DFT results

1. a Si dangling bond (backed by two N and one O) with added O near the interface of SiO2 on Si3N4, 0.7 Å into the amorphous Si3N4 from interface 2: DFT-r2SCAN (remark: one site in one model; shallow levels aren't counted; a lower structure may be missing; the passivant also bonds to other atoms; probably a metastable form) q for E_VBM ≤ EF ≤ E_CBM in a-Si3N4 -1 e